According to DFT-LDA, Si-substituted wurtzite Al₀.₆₇Sc₀.₃₃N (cation-site fraction 6.25%) with compensating cation vacancies (cation-site fraction 2.08%) (stress-free, one Al₂₈Sc₁₆Si₃N₄₈ SQS, most favourable unconstrained ferroelectric reversal path identified in a cell of 48 f.u.) (remark: not checked against measurements) has a switching barrier Eb of 52.8 meV per formula unit.
According to r²SCAN ΔSCF, a tin–hydrogen defect pair (Sn_Ge–Hᵢ) in zinc-blende Si₀.₅Ge₀.₅ (an ordered alloy, charge -1, atom: Sn with 4 Si at 2.56 to 2.72 Å, part of the defect) (remark: such values missed their lab check, which had only other elements; the reference defect: metastable, as the same atoms form a lower defect; one k-point can split like atoms by about 0.3 eV) has a ΔEB(Sn 3d) relative to Sn_Ge (q = 0) of -0.71 eV, a Sn 3d BE shift due to initial-state effects, relative to the Sn-on-Ge defect at q = 0 of -0.63 eV and a core-hole screening contribution to the Sn 3d binding-energy shift with respect to substitutional Sn_Ge with charge 0 of -0.08 eV.
At the scalar-relativistic ωB97M-V level, an isolated pair of neutral H and Mn atoms (lowest electronic state found, relative to the separate atoms) (remark: not checked against measurements) shows an interaction potential at an internuclear distance of 0.6 Å of 35.51 eV, an interaction potential at an internuclear distance of 0.7 Å of 20.54 eV, an interaction potential at an internuclear distance of 0.8 Å of 11.98 eV, an interaction potential at an internuclear distance of 0.9 Å of 6.747 eV, an interaction potential at an internuclear distance of 1 Å of 3.428 eV and an interaction potential at an internuclear distance of 1.1 Å of 1.311 eV.
At the r²SCAN+rVV10 level, bromine-modified NiSi(010) (initially bare, 10.6 adsorbed Br/nm², Pnma indexing with b as the smallest lattice constant) (lateral cell area of 1.13 nm²) (remark: a rebuilt layer, which a real surface needn't reach; from a provisional projection; the starting surface has a lower form) shows a mean Br-Si ICOHP for added bromine bonded to 1 Si of -6.14 eV and an ICOBI_avg (Br–Si) for added Br with 1 Br–Si bonds of 0.87.
According to r²SCAN + Kubo-Greenwood on PBEsol geometries, randomly placed interstitial H atoms in Al3Sc (space group Pm-3m) (2.9 per 100 lattice sites, begun on the site that a learned potential chose, atoms at rest, averaged over directions) (remark: not checked against measurements; the interstitials may not be on their most stable site; another site could change it twofold or more) has a ρ_res of 10.6 μΩ-cm and a concentration-normalised residual resistivity of the defects of 3.7 μΩ cm per % of sites.
According to a collision-limit estimate on CCSD(T)//PBE0-D3(BJ), the gas-phase reaction SbCl → Sb + Cl (remark: not checked against measurements) has an upper bound on log10(k∞/s⁻¹) at 200 °C of -16.9, an upper bound on log10(k∞/s⁻¹) at 300 °C of -11.4 and an upper bound on log10(k∞/s⁻¹) at 400 °C of -7.6.
According to DD-r²SCAN, Ba on Hf's site in monoclinic HfO2 (space group P21/c) (net spin 1 μB at charge -1 and 0 μB at charge -2) (remark: one charge is never the lowest (negative U); the host also self-traps holes; such values missed their lab check) has an emission bandwidth at 0 K for hole capture by a center of charge -2 of 0.44 eV.
According to ωB97M(2)//PBE0-D3(BJ), the gas-phase reaction Se(SiMe3)2 + NH3 → Se(SiMe3)(NH2) + SiHMe3 (remark: not checked against measurements) has a ΔH_298K for the reaction of 168.8 kJ/mol.
At the transition-state theory on r²SCAN+rVV10 level, the reaction Ru(tmm)(CO)3 → Ru(tmm)(CO)2* + CO* (Ru(tmm)(CO)3 = tricarbonyl(trimethylenemethane)ruthenium) at a full inhibitor layer of acetic acid (bound by AcOH → C2H3O* + O* + ½ H2; 3.9 per nm²) on clean Mo(110) (1.54 nm² supercell, gas pressure 10 Pa) (remark: not checked against measurements; from a constrained structure, not a true saddle; with estimated vibrations) shows a log10 of the frequency factor for reaction of the adsorbed molecule in s⁻¹ at 250 °C of 10.8 and a log10 of the surface reaction rate constant relative to the adsorbed state, k in s⁻¹, T = 250 °C of 2.9.
According to HSE06 hybrid DFT, N on Ga's site in wurtzite GaN (space group P63mc) (net spin 1 μB at charge -1 and 2 μB at charge -2) (remark: the spin is unsure) has a configuration-coordinate difference ΔQ between the q = -1 and q = -2 equilibrium geometries of 1.63 amu^½ Å and a maximum atomic displacement between charge states -1 and -2 of 0.14 angstrom.
At the RPBE//r²SCAN+rVV10 level, the reaction H(g) + Cl* → HCl(g) (abstraction by a radical) at a surface Ge atom on chlorine-covered germanium (001) 2×1 surface (2.56 nm² slab cell) (remark: not checked against measurements) shows a ΔE_ads before reaction (negative if bound) of 0.08 eV, a ΔE_rxn from the separated reactants to the separated products of -1.28 eV, a ΔE_rxn from the separated reactants to the adsorbed products, prior to desorption of -1.27 eV and a ΔE_des of the gaseous product of -0.01 eV.
According to HSE06 hybrid DFT, the F-for-O substitution in amorphous In-Zn oxide with 5 In to every 1 Zn (O site, pre-defect bonds to In of 2.04/2.06/2.08 Å, EF = EC, vs. ½F₂ and ½O₂) (remark: a learned potential made the glass; not checked against measurements; one site in one model; a lower form of another sort isn't counted) has a defect formation energy, q = +1 of -1.56 eV.
According to DFT (PBEsol), off-center N on Si's site in W5Si3 (space group I4/mcm) (the 4a Si site) (remark: not checked against measurements) has a relative formation energy of N (most stable site = 0) under extreme W-rich conditions, at which a native defect forms at no energy cost of 0.00 eV, a relative formation energy of N (most stable site = 0) under extreme Si-rich conditions, at which a native defect forms at no energy cost of 1.43 eV and a formation energy above that of the most favorable N site, for chemical potentials at the middle of their allowed range of 0.39 eV.
According to RPBE//r²SCAN+rVV10, the reaction Ni(CO)* + 2 Cl* → Ni vacancy + NiCl2(CO)(g) at a top Ni atom (originally bonded to 5 Cl) on NiCl₂(101̄4) surface (lateral cell area of 1.44 nm²) (remark: not checked against measurements; another spin state is close in energy) has a desorption energy of the etching product of 1.12 eV.
According to r2SCAN meta-GGA, an O atom (bonded to 1 In, 2 Ga and 1 Zn; 3.03 Å from the defect) at interstitial H (charge +1; as a hydroxyl; nearest metals Zn at 2.5 Å, Zn at 2.5 Å, In at 2.5 Å, Ga at 2.8 Å and Ga at 2.8 Å) in amorphous In-Ga-Zn-O (In:Ga:Zn = 4:2:3) (remark: not checked against measurements; a learned potential made the glass; without the cell's charged background, about 0.2 eV higher per unit of positive charge; with the core hole its sign may differ) has an initial-state O 1s core-level binding energy shift relative to the O average in the defect-free film of 0.79 eV and an initial-state O 1s core-level binding energy shift relative to the same atom in the defect-free structure of 0.06 eV.
At the RPBE ΔSCF on r²SCAN+rVV10 geometries level, a surface Cu atom (bonded to 9 Cu, and to Cl and Mo of the adsorbate; 0.1 Å above the adsorbate-free surface's top heavy atom; one of 2 alike) beside the adsorbed product of the step MoCl5 → MoCl4* + Cl* on clean Cu(111) (θ = 1.14 nm⁻²) (remark: its lab check passed, but had no case like this; the product may have lower forms) shows a Cu 2p3/2 binding energy (referenced to the Fermi level, calibrated to one measured line) of 932.67 eV and a Cu 2p3/2 core-level shift with respect to the substrate line of -0.14 eV.
At the PBE0-D3(BJ)//ωB97X-D3(BJ) level, the gas-phase dissociation BHEt2 → BEt2 + H (remark: not checked against measurements) shows a BDE at 0 K of 4.21 eV.
At the HSE06 hybrid DFT level, a tin–oxygen defect pair (Sn_Ga–Oᵢ) in IGZO (space group P2/m) (Ga and Zn ordered in rows, charge 0, spin 1/2, about C1 symmetry, nucleus: Sn with 6 O at 2.00 to 2.21 Å, part of the defect, 3.9 Å from the atom with the most spin) (remark: this charge is never the stable one; the isotropic part lacks core polarization) shows a Fermi contact term of the ¹¹⁹Sn hyperfine interaction of 126 MHz and an anisotropic ¹¹⁹Sn hyperfine coupling constant b (A∥ = a + 2b) of -4.48 MHz.
According to r²SCAN+rVV10, an adatom of Na on free-standing monolayer 2H-MoSe2 has a lowest-energy charge state for a mid-gap Fermi level of 1 e.
According to transition-state theory on r²SCAN+rVV10 (no better than guessing on published processes), the initial uptake of MoCl5 after the inhibitor (dimethylamino)trimethylsilane (100 Pa; a full layer wherever it stays) on (100) face of Cu₂O with 5.6 bridging OH groups per square nanometer, as a model of natively oxidized copper, against amorphous SiO₂ with 4.1 OH groups per square nanometer (precursor gas at 10 Pa) (remark: this method missed its lab check on sticking probabilities; first steps on ideal surfaces, not a film's selectivity; one patch of a glass that a learned potential made; the slab has a lower form; this approach missed its lab check on selectivity; uptake on oxidised Cu is rough) has a log10 of the uptake rate on oxidised Cu over that on SiO₂ at 250 °C of 2.3.
According to HSE06+D3(BJ)//r²SCAN+rVV10, a single W adatom supported on a MoS₂ monolayer sheet (remark: the same calculation in r2SCAN+rVV10 missed its lab check on metal adatoms; the adatom is metastable, as it's lower once it enters or rearranges the surface) has an adatom adsorption energy, E_ads = E(slab+atom) − E(slab) − E(atom) of -2.098 eV.
At the DFT (PBEsol) level, polar Pca2₁ HfO₂ containing Ca on 3.12% of cation sites together with compensating O-site vacancies on 1.56% of O sites (Hf₃₁CaO₆₃ SQS (one configuration), (001) film strained biaxially by -1%, collective polarization reversal with role reversal of polar and spacer layers) (remark: the same calculation in r2SCAN+rVV10 missed its lab check; real films switch at far lower fields) shows an intrinsic coercive field for forward switching, from the steepest slope of the energy path of 14.3 MV/cm and a backward intrinsic coercive field (maximum-slope estimate from the switching path) of 13.6 MV/cm.
According to rev-vdW-DF2//r²SCAN+rVV10, the reaction O-Mo(NMe2)3* + H2O → O-Mo(NMe2)2(OH)* + HNMe2 (co-reactant's ligand exchange; following O-H* + Mo(NMe2)4 → O-Mo(NMe2)3* + HNMe2; the grafted Mo is bonded to one O of the surface) on α-cristobalite SiO₂(101) with single silanols (one OH per surface Si) at 4.9 per nm² (1.63 nm² slab cell) (remark: r2SCAN+rVV10 missed its lab check on barriers; a lower path may exist; a structure isn't fully relaxed) has a backward barrier from the adsorbed products of 0.36 eV and an overall reaction barrier, maximum energy rise from any state to a subsequent state, including product desorption of 0.84 eV.
At the optB88-vdW//r²SCAN+rVV10 level, the reaction Ru(cymene)(chd) → Ru(cymene)* + chd (Ru(cymene)(chd) = (1,3-cyclohexadiene)(p-cymene)ruthenium) on β-Si₃N₄(0001) slab carrying 6.0 OH and 6.0 NH surface groups per nm² (lateral cell area: 1.50 nm²) (remark: r2SCAN+rVV10 missed its lab check on barriers; a lower path may exist; from a constrained structure, not a true saddle; the slab has a lower form) shows an activation energy from the adsorbed state of 3.14 eV and a TS energy relative to separated reactants of 2.11 eV.
At the r2SCAN meta-GGA level, a Ga atom (bonded to 5 O; 3.84 Å from the defect) at an O vacancy holding one H (charge -1; as H on metal; the missing O was bonded to 1 In, 1 Ga and 2 Zn; nearest metals Zn at 1.4 Å, Ga at 1.6 Å, Zn at 2.3 Å, In at 2.4 Å and Ga at 3.4 Å) in amorphous In-Ga-Zn-O (In:Ga:Zn = 1:3:2) (remark: not checked against measurements; a learned potential made the glass; it may ionize in a larger cell; metals trap two of the electrons, and in HSE06 such forms are almost never as stable as charge +1; without the cell's charged background, about 0.2 eV higher per unit of positive charge; with the core hole its sign may differ) shows an initial-state Ga 1s core-level binding energy shift relative to the Ga average in the defect-free film of 0.16 eV and an initial-state Ga 1s core-level binding energy shift relative to the same atom in the defect-free structure of -0.01 eV.
According to PBEsol on HSE06 geometries, Al on Si's site next to interstitial O in 4H-SiC (space group P63mc) (4H polytype, charge 0, spin 1/2, on the quasi-cubic site of Si, about Cs symmetry, nucleus: C with 1 O at 1.37 Å, 2 Si at 1.82 Å and 1 Al at 2.36 Å, with the most spin) has a ¹³C Fermi contact term a of 55.0 MHz, an axial component b of the carbon-13 hyperfine tensor (A∥ = a + 2b) of 58.1 MHz and a net spin within the atom's Voronoi cell of 0.579 electrons.
At the LAK on r²SCAN geometries level, an O atom (bonded to 2 In, 2 Ga and 1 Zn at 1.97 to 2.45 Å) in amorphous In-Ga-Zn-O (In:Ga:Zn = 2:1:1) (sample 4, generated by quenching, no defect introduced) (remark: such values missed their lab check; a learned potential made the glass; the sign means little, as η is near 1) shows a NQCC C_Q for ¹⁷O of 2.82 MHz.
At the PBEsol on r²SCAN geometries level, an extra In atom in amorphous Ta2O5 (charge +3, mean over cells) (remark: not checked against measurements; a learned potential made the glass) shows an activation barrier for moving 10 Å from the ground-state site of 1.95 eV.
At the r²SCAN-D4/SMD//B3LYP-D4 level, the aqueous oxidation of the Ge-Si bond of Ge(OSiH3)3-SiH3 (a cluster model of SiGe under its native oxide) by H2O2 (3 further explicit waters, etchant at 1 mol/L, multistep oxidation) (remark: this method missed its lab check) shows a G(reactant complex) − G(separated reactants) at 25 °C of 24.4 kJ/mol, a Gibbs energy at 25 °C of intermediate 1 (bond not yet cleaved) with respect to the infinitely separated reactants of 51.6 kJ/mol, a Gibbs free energy change ΔG on going from the separated reactants to the second TS (Ge–Si scission) at 25 °C of 63.2 kJ/mol, a second-intermediate free energy ΔG measured from the separate reactants at 25 °C (bond ruptured, nothing bound in its place) of 1.6 kJ/mol, a Gibbs energy of the third transition state relative to the separated reactants (Ge-O forms, O-O breaks and H transfer, 25 °C) of 15.9 kJ/mol and a G(product complex) − G(separated reactants) at 25 °C of -415.6 kJ/mol.
According to r2SCAN meta-GGA, an unsupported (110) film with a thickness of 3.04 nm, made of nickel monoaluminide (space group Pm3̄m) (slab of 15 atomic layers, ordered H adlayer (8.6 atoms/nm²) on the top surface, 300 K, transport along [001]) (remark: not checked against measurements) has a ballistic Landauer conductance per unit width at μ − EF = -0.2 eV of 33.7 G₀/nm, a ballistic Landauer conductance per unit width at μ − EF = -0.1 eV of 33.9 G₀/nm, a ballistic Landauer conductance per unit width at μ − EF = +0.1 eV of 31.6 G₀/nm and a ballistic Landauer conductance per unit width at μ − EF = +0.2 eV of 28.8 G₀/nm.
At the scalar-relativistic CCSD(T) level, a free pair of neutral aluminum and silicon atoms (lowest electronic state found, relative to the separated-atom limit) (remark: not checked against measurements) shows an interaction potential at an internuclear distance of 1.5 Å of 7.446 eV, an interaction potential at an internuclear distance of 1.6 Å of 4.323 eV, an interaction potential at an internuclear distance of 1.8 Å of 0.571 eV, an interaction potential at an internuclear distance of 2 Å of -1.344 eV and an interaction potential at an internuclear distance of 2.2 Å of -2.223 eV.
At the DFT-LDA level, Sc-substituted GaN in the layered hexagonal phase, kept flat, with Sc at 50% cation-site occupancy (pinned to the wurtzite polymorph's (0001) surface mesh, biaxial in-plane strain of -2%, cation disorder from a single Ga₂₄Sc₂₄N₄₈ SQS) (remark: not checked against measurements) shows an energy difference from the wurtzite film, E − E_film(wurtzite) of 264.8 meV per formula unit.